Simulation summary

With optB88-vdW//rev-vdW-DF2, we obtain for AlCl3* on Al/Rh-terminated RhAl(110) precovered with 15.8 Al*/nm² (slab area 1.01 × 10⁻¹⁴ cm² per cell) (remark: the same calculation in rev-vdW-DF2 missed its lab check on clean surfaces; the surface itself rearranges) an adsorption energy (negative if bound) of -2.11 eV.

Calculations on a Ga atom (bonded to 3 C, and to O of the surface) of intact adsorbed Ga(tBu)3 on silanol-terminated SiO2 (α-cristobalite, (101) face) with 4.9 single ≡Si–OH sites per nm² (surface coverage 0.61 nm⁻²) with HSE06 ΔSCF on r2SCAN+rVV10 geometries (remark: its lab check passed, but had no case like this; its calibration, in a metal, may not carry over) yield a core-level Ga 2p3/2 binding energy (from the vacuum level of the adsorbate-free surface, calibrated to one measured line) of 1121.42 eV.

Calculations on one triplet O2 molecule in amorphous ZrSiO4 network (lowest-energy interstitial site of one cell, centre 2.42 Å from the nearest pristine host atom, shortest nonbonded contact O···O 2.60 Å) with rev-vdW-DF2 on r2SCAN+rVV10 geometries (remark: not checked against measurements; a learned potential made the glass; the search can miss sites where the gas takes an electron or reacts) yield a solution energy (from the free gas, negative if bound) of 0.18 eV.

Calculations on an ordered monolayer of the carboxylic acid C7H6O2 (R-COOH → RCOO* + H*, R = phenyl, H* on a surface anion) on pristine (10-10) face of AlN (molecules packed at 3.24 per nm², 1 to a cell) with r2SCAN+rVV10 on rev-vdW-DF2 geometries (remark: not checked against measurements) yield a reaction energy per molecule (from the uncoated surface and the gas, negative if favourable) of -5.15 eV.

Calculations on perovskite BaTiO3 with 1 La for Ba and 1 Al for Ti in 8 formula units (one quasi-random cell, stress-free, space group R3m, pseudocubic axes a ≤ b ≤ c, single domain at 0 K and fixed strain) with PBEsol (remark: the same calculation in r2SCAN+rVV10 missed its lab check; the cell is polar, so this may be a frozen ferroelectric's response) yield a lowest principal static permittivity of 65.4, a middle principal static permittivity of 123 and a highest principal static permittivity of 123.

Calculations on the reaction ZrI* + 3 F* → ZrF3I(g) at the added Zr atom (originally bonded to 6 F) on β-ZrF4(100) with one added ZrF4 unit (1.54 nm² cell) with ωB97M-V//r2SCAN+rVV10 (remark: not checked against measurements) yield a desorption energy of the etch product of 2.00 eV.

With rev-vdW-DF2, we obtain for the transition state for diffusion of H into the Si-terminated hexagonal MoSi2(10-11) surface (adsorbed H at 9.8 nm⁻² (7/cell), least-bound atom only, rest left on the surface, connecting its best site in the top 2.15 Å with its best site 2.15–4.3 Å into the slab) a largest displacement of a host atom (in the cell, from all its H atoms together) of 0.29 Å and a strain energy of the host lattice (in the cell, from all its H atoms together) of 1.40 eV.

Calculations on the reaction Al(Me-amd)I* → AlI* + Me-amd* on Al/Cu-terminated η2-CuAl(001) (axes b < c < a) (Me-amd: N,N'-dimethylacetamidinate) with optB88-vdW//rev-vdW-DF2 (remark: the same calculation in rev-vdW-DF2 missed its lab check; the saddle has no imaginary mode on a rigid slab) yield an activation barrier from the adsorbed reactant of 0.97 eV.

Calculations on gaseous Lu(OH) (name: hydroxolutetium) with G0W0@ωB97X-D3(BJ)//ωB97X-D3(BJ) (remark: not checked against measurements) yield a binding energy of occupied level 7 (counted from the highest, with levels of like energy grouped) of 36.8 eV.

Calculations on polar orthorhombic (Pca21) ZrO2 with Nb on 6.25% of the cation sites and N on 3.12% of the anion sites (fully relaxed, one Zr30Nb2O62N2 SQS, lowest unconstrained polarization switching pathway found for 32 f.u.) with HSE06 on r2SCAN+rVV10 geometries yield a calculated band gap (at the transition state) of 4.6 eV.

With RPBE, we obtain for Σ3 (112)[1-10] symmetric tilt grain-boundary diffusion of the substitutional S–vacancy pair, vacancy on Al sites, in CsCl-type RuAl (remark: not checked against measurements; the defect's lowest form includes an antisite, and might come apart; not relaxed in its magnetic state; a lower path may exist) a migration barrier in the easiest direction minus the bulk's of -0.68 eV and a migration barrier in the easiest direction minus the bulk's, plus the segregation energy of -1.15 eV.

With r2SCAN+rVV10, we obtain for the etch step (*Ge)2(*SiH)Ge• + HBr(g) → (*Ge)2(*SiH)GeBr + H(g) (the dangling bond taking Br from HBr) on (2×1)-reconstructed Si0.5Ge0.5(100) surface with each dimer atom terminated by one hydrogen atom (simulation box with 1.22 nm² in-plane area) (remark: one random arrangement of the alloy) a length of the new Ge-Br bond in the product of 2.35 Å.